Computed values

CdI2, neutral Cd-site vacancy in a sheet, 36-atom cell, I-rich by mBEEF (remark: doubtful: it includes the strain energy of another functional's geometry) => formation enthalpy 1.63 eV
AgNiSO4F (#2) by DFT-r2SCAN => lattice parameter along the a axis 5.444 angstrom, unit cell dimension b 5.526 angstrom, lattice parameter c 7.176 angstrom
Ta2Nb2W7Mo (#156) by DFT-r2SCAN => lattice parameter along the a axis 4.534 angstrom, lattice parameter c 11.09 angstrom
V4In2CN (#164), P dopant on a C site, 1 in 4 by SOGGA (remark: doubtful: it includes the strain energy of another functional's geometry) => energy of substitution 1.30 eV
Hg2ZnSTe2 (#119), Cl dopant on a S site, 1 in 5 by DFT (LDA) (remark: doubtful: it includes the strain energy of another functional's geometry) => energy of substitution -0.05 eV
HfTaPd6 (#194), neutral Ta-site vacancy, 48-atom cell by DFT-PBEsol => average DOS within approximately ±0.4 eV of the Fermi level 0.244 states/eV per atom
CoOsF6 (#148), (11-20) surface, 5.2 Å film by DFT-PBEsol => work function 6.67 eV
Ba2CuO3 (#71), Ti dopant on a Ba site, 1 in 10 by DFT-PBEsol => spin polarization around the Fermi energy -15.68 %
CsRbTlCl5 (Imm2) by DFT-PBEsol => volume per atom 34.6 Å3/atom
ordered SnS1.6Se0.4 (#164) by r²SCAN+D3(BJ) => lattice parameter along the a axis 3.692 angstrom, lattice parameter c 30.04 angstrom
D022 TaPd3, Zn dopant on a Pd site (site 1 of 2), 1 in 27 by r²SCAN+SOC => average DOS within approximately ±0.4 eV of the Fermi level 0.372 states/eV per atom
TaNb2Mo3 (#10) by PET-MAD-S 1.6 (machine-learned potential) => volume per atom 16.8 Å3/atom
Hf5Te4 (I4/m), Li substituting for Hf (13-fold site), 1 in 15 by DFT-PBEsol => lattice parameter along the a axis 10.60 angstrom, lattice parameter c 3.759 angstrom, mean dopant–neighbour distance over the 13 closest atoms 3.226 angstrom, lattice volume change on a per-atom basis 0.541 %
LaSn, (001) film, about 13 Å thick, with Sr for the outermost La by HSEsol => work function 3.21 eV
VMoRu (#129), Fe dopant on a vanadium site, 1 in 8 by DFT-r2SCAN => energy of substitution 1.13 eV
LaCoPdSb2 (#67), Fe dopant on a Co site, 1 in 6 by DFT-r2SCAN => lattice parameter along the a axis 6.440 angstrom, unit cell dimension b 6.458 angstrom, lattice parameter c 10.13 angstrom, mean dopant–neighbour distance over the 5 closest atoms 2.522 angstrom, lattice volume change on a per-atom basis 0.126 %
CaCoNiGe2 (#119), Ir dopant on a Co site, 1 in 5 by PET-OMat-S (machine-learned potential) => energy of substitution -0.47 eV
ZnBi2F12 (#2), two-dimensional crystal, 2 layers by HSE06+D3(BJ) => CBM depth below vacuum 7.76 eV
L12 Pt3Sn (#221), Mo dopant on a Sn site, 1 in 8 by DFT-r2SCAN => lattice parameter along the a axis 4.017 angstrom, mean dopant–neighbour distance over the 12 closest atoms 2.791 angstrom, lattice volume change on a per-atom basis -0.618 %
W3MoCrN5 (P3m1), Ta substituting for W (site 2 of 3), 1 in 12 by MS-PBEl (remark: doubtful: it includes the strain energy of another functional's geometry) => energy of substitution -2.33 eV
MnFeAl2 (#119), (1 0 0) surface, 5.4 Å film by DFT-PBEsol => work function 4.44 eV
Cs2TeCl4Br2 (#139), neutral Br-on-Cl antisite defect, 36-atom cell, from the pure elements by DFT-HSE06 => formation enthalpy 0.25 eV
Fe2Co3Pt4 (#12) by CHGNet 0.3.0 (machine-learned potential) => volume per atom 13.3 Å3/atom
LaSc2In3 (#123), (1 1 0) surface, 10.2 Å film by DFT-PBEsol => surface energy γ 1.00 J m⁻²
In4AlAs3Sb2 (#160), Se dopant on a Sb site (next to 4 In), 1 in 8 by r²SCAN+D3(BJ) => average DOS within approximately ±0.4 eV of the Fermi level 0.124 states/eV per atom
EuCl2 (#62), (0 1 0) surface, 8.8 Å film by vdW-DF2 (remark: doubtful: it includes the strain energy of another functional's geometry) => surface energy γ 0.25 J m⁻²
Na2Mn3Cl8 (#166), Se dopant on a Cl site (3-fold site), 1 in 16 by PBEsol+SOC => net spin magnetization integrated over the cell 29 Bohr magnetons, highest spin magnetic moment among all atomic sites 4.440 Bohr magnetons, maximum magnitude of the site-projected orbital moment 0.028 Bohr magnetons
AuSn5P4 (#139), (1 1 0) surface, 11.1 Å film by DFT-HSE06 (remark: doubtful: it includes the strain energy of another functional's geometry) => surface energy γ 0.38 J m⁻²
In3P2As (#5) by DFT-HSE06 => formation enthalpy -0.34 eV per atom
Co2HfCSi (#63) by HSE12s => average DOS within approximately ±0.4 eV of the Fermi level 0.520 states/eV per atom
Nb3W9S17ClTe6 (#157) by HISS => average DOS within approximately ±0.4 eV of the Fermi level 0.173 states/eV per atom
Co2Al3 (#166), (10-11) surface, 9.4 Å film by DFT-PBEsol => magnetic moment 0.22 μB per atom